Calculated properties

## Cl6 Cs2 Mg1 Sn1 in Fm-3m
r2SCAN results
heat of formation: -1.95 eV atom⁻¹